Crystal; Space group; Case; Method; Remark; Result
Yb4Sb2O; I4/mmm; -; MACE-MPA-0 (machine-learned potential); -; average volume per atom 25 Å³ per atom
tetragonal zircon BVO; I41/amd, tetragonal; +1.2% biaxial strain in the (001) plane; PET-OMat-S (machine-learned potential); -; "E(ε) − E(0) 2.249 meV/atom; mean in-plane stress σ∥ (positive = tensile) 1.956 GPa"
Ca3Ag2Ga; P4/mmm, tetragonal; +2% biaxial strain in the (100) plane, other dimensions held; GGA-PBEsol; -; "DOS near EF (about ±0.2 eV) 0.619 states/eV per atom; E(ε) − E(0) 5.940 meV/atom; mean in-plane stress σ∥ (positive = tensile) 1.883 GPa"
CsSnBiBr6; P-31c; -; GGA-PBEsol; -; CBM effective mass 0.63 m_e
Sc6CuGa2; P-62m, hexagonal; -; GGA-PBEsol; -; average volume per atom 20 Å³ per atom
Ba4Ta2O9; P63/m, hexagonal; at 12 GPa; optPBE-vdW; -; CBM effective mass 1.77 m_e
potassium ytterbium diselenide (KYbSe2); P63/mmc, hexagonal; -; GGA-PBEsol; 4f levels left out; computed min. direct gap 2.686 eV
NbWCo9Cu; R3m; -; r²SCAN; -; "DOS near EF (about ±0.4 eV) 0.748 states/eV per atom; DOS spin polarization near EF -59.51 %; VRH shear modulus G 93.72 GPa; Young's modulus (Voigt–Reuss–Hill average) 247.4 GPa; second-order elastic constant C11 369.8 GPa; second-order elastic constant C12 196.9 GPa"